First-principles data

Within r²SCAN, the (100) surface of Fe3PtNi3 (I4mm) (5.1 Å film) is found to have a maximum atom-resolved spin moment of 3.215 μ_B.

Within HSE06+D3(BJ), the point defect Ag<sub>Sb</sub> (3-fold site) in Sb<sub>2</sub>AsS<sub>2</sub> (C2/m) (substitution level 1/12) (remark: doubtful: it includes the strain energy of another functional's geometry) is found to have a ΔE<sub>sub</sub> of 1.84 eV.